DFT results

formula & symmetry & system & theory & work function Φ [eV] \\
\hline
B20 ruthenium monosilicide(100) & - & Ru-terminated, with Si beneath & r2SCAN & 4.6 \\
tetragonal Sc3MgRh2(100) & #123 & terminated by half a layer of Sc, with MgRh2 beneath & r2SCAN & 2.8 \\
NiCr3(SO4)6 & R3 & (0001) surface, ending in Cr over 3 O & r2SCAN & 7.4 \\
tetragonal In2IrO6(110) & #136 & O-terminated, with 2 O beneath & r2SCAN & 6.6 \\
AuSn4 & I41/a & (101) surface, ending in Sn over Sn and Au & r2SCAN & 4.2 \\
monoclinic BaPdSn(010) & #14 & BaSn-terminated, with Pd beneath & r2SCAN & 3.0 \\
tetragonal Fe2NiPdN(001) & #123 & Fe2N-terminated, with NiPd beneath & r2SCAN & 4.1 \\
TmBe13 & Fm-3c & (111) surface, ending in half a plane of Be over Be & r2SCAN & 4.9 \\